formula  space group  case  measured  method  calculated band gap [eV]
(100)-oriented HKPd surface  Cmcm  d_slab = 5.4 Å  -  HISS+SOC  1.9
(100)-oriented CaMgSb2 surface  Pmmn  d_slab = 4.4 Å  -  vdW-DF-cx  0.4
(110)-oriented Si4TaW surface  P4/mmm  d_slab = 6.8 Å  -  HSE  0.0
(100)-oriented GaIn4P5 surface  I-4  d_slab = 13.7 Å  bulk Ga0.2In0.8P (alloy, F-43m): band gap 1.54 eV (single crystal, 300 K, direct, absorption)  HSE  1.7
YSc2Ir3  P4/mmm  (110) surface, 9.2 Å film  -  r²SCAN  0.0
AuSn4  -  (010) thin film, thickness t ≈ 12 Å  -  HSE  0.0
Au6Co2Ga6Ni  R3  -  -  HSE  0.0
rubidium calcium fluoride (RbCaF3)  P4/mbm  -  RbCaF3 (Pm-3m): band gap 10.9 eV  GW (G0W0 from PBEsol)  9.9
(010)-oriented As2In3Sb surface  Cmc21  d_slab = 11.4 Å  -  HSE  1.1
As2OS2  P1  2D slab, 2L  -  PBEsol+D3(BJ)  1.6
(100)-oriented CoNiTa surface  I4mm  d_slab = 6.2 Å  -  GGA-PBEsol  0.0
Ba2Sr2P2O  I4/mmm  (100) surface, 12.1 Å film  -  GGA-PBEsol  0.0